Computed values

According to LDA, ZrSn2Se6 [C2/m] has a ΔHf of -0.62 eV atom⁻¹. At the HSE06 level, CaPdAu4 [Amm2, #38] shows a theoretical bandgap of 0.00 eV. At the PBE0 level, CuSi2P3 [Imm2, #44] (under an applied pressure of 9 GPa) shows a theoretical bandgap of 0.84 eV. At the PBEsol level, ZnSbAs2 [Cm] shows a calculated density of 6.450 g/cm³, a mean NN distance of 2.543 Å, a lattice parameter a of 7.286 Å, a lattice parameter b of 3.779 Å, a cell parameter along the c axis of 7.197 Å and a lattice parameter β (conventional cell) of 118.9 deg.